Formula & Symmetry & System & Functional & Result \\
\hline
Sr2OIBr & Ima2 & +1.5% biaxial strain in the (100) plane, other dimensions held & r2SCANh & calculated band gap 4.68 eV \\
Mg4HgZnO6 & C2/m & - & DFT-PBEsol & electron effective mass 0.28 electron masses \\